Compound, Space group, Case, Theory, Result
Au2CaMg, -, "(10-10)-cut slab, around 9 Å in thickness, indices relative to the ordered structure's axes, outermost Au exchanged for Cu", PBEsol, average nearest-neighbor distance 2.712 Å; thickness t measured between outermost atomic centres 7.836 Å; dNN between a substituted site and the rest of the film 2.525 Å
monoclinic HgP2(11-20) slab, "Cm, monoclinic", 8.3 Å thick layer, r2SCAN, average nearest-neighbor distance 2.413 Å; distance between the top and bottom atomic planes of the slab 6.698 Å; minimum interatomic distance 2.098 Å
monoclinic CaMg3Zn(010) slab, "P21/m, monoclinic", 6.4 Å thick layer, r2SCAN, average nearest-neighbor distance 2.826 Å; distance between the top and bottom atomic planes of the slab 4.152 Å; minimum interatomic distance 2.730 Å
Fe6Co, I4/mmm, "(110) surface, 9.9 Å film", r2SCAN, average nearest-neighbor distance 2.436 Å; distance between the top and bottom atomic planes of the slab 8.054 Å; minimum interatomic distance 2.381 Å
monoclinic CrP4(001) slab, "C2/c, monoclinic", 5.3 Å thick layer, PBEsol, average nearest-neighbor distance 2.191 Å; distance between the top and bottom atomic planes of the slab 3.477 Å; minimum interatomic distance 2.187 Å
tetragonal BaGa3Mg(100) slab, "I-4m2, tetragonal", 9.0 Å thick layer, PBEsol, average nearest-neighbor distance 2.799 Å; distance between the top and bottom atomic planes of the slab 7.146 Å; minimum interatomic distance 2.569 Å
orthorhombic NiO3Tl(100) slab, "Pnma, orthorhombic", 5.3 Å thick layer, r2SCAN, average nearest-neighbor distance 1.929 Å; distance between the top and bottom atomic planes of the slab 4.508 Å; minimum interatomic distance 1.819 Å
trigonal NOTi6(10-11) slab, "P-31c, trigonal", 8.0 Å thick layer, r2SCAN, average nearest-neighbor distance 2.040 Å; distance between the top and bottom atomic planes of the slab 7.394 Å; minimum interatomic distance 1.960 Å